| Compound | Symmetry | Theory | Atomic volume [Å³/atom] |
|---|---|---|---|
| LiAl₅Se₈ | P-42m, #111 | r²SCAN+rVV10 | 24.1 |